DFT results

## PdS<sub>2</sub>F<sub>6</sub> (space group P-1)
N12 results
remark: doubtful: it includes the strain energy of another functional's geometry
formation enthalpy: -1.25 eV per atom

## Al<sub>4</sub>Hf<sub>2</sub>Zr (space group I4/mmm)
SevenNet-0 (machine-learned potential) results
formation enthalpy: -0.39 eV per atom

## Cr3Pt5 (space group P4/mmm)
PET-OMat-S (machine-learned potential) results
remark: doubtful: it relaxed to a cell whose proportions differ from the given one's by over 8%
formation enthalpy: -0.22 eV per atom

## In<sub>4</sub>Ni<sub>3</sub>Pt<sub>2</sub> (space group P3m1)
MACE-MPA-0 (machine-learned potential) results
formation enthalpy: -0.25 eV per atom

## Nb5S2 (space group I4/mmm)
r2SCAN+D3(BJ) results
formation enthalpy: -0.71 eV per atom

## Ga<sub>2</sub>Au<sub>2</sub>LuMg<sub>2</sub> (space group R-3m)
r²SCAN results
formation enthalpy: -0.58 eV per atom

## PbBa<sub>3</sub>S<sub>4</sub> (space group P4/mmm)
LDA results
remark: doubtful: it includes the strain energy of another functional's geometry
formation enthalpy: -1.81 eV per atom

## YbKO<sub>2</sub> (space group R-3m)
MACE-MPA-0 (machine-learned potential) results
formation enthalpy: -2.11 eV per atom

## Ni<sub>4</sub>Ir<sub>3</sub>Hf<sub>2</sub> (space group C2/m)
LDA results
remark: doubtful: it includes the strain energy of another functional's geometry
formation enthalpy: -0.36 eV per atom

## Al<sub>4</sub>CuRu<sub>3</sub> (space group Pmmm)
GGA-PBEsol results
formation enthalpy: -0.60 eV per atom

## MgTaPt6 (space group P4/mmm)
SevenNet-0 (machine-learned potential) results
formation enthalpy: -0.68 eV per atom

## BiEu<sub>2</sub>Sb<sub>2</sub> (space group Immm)
BEEF-vdW results
remark: doubtful: it includes the strain energy of another functional's geometry
formation enthalpy: -0.74 eV per atom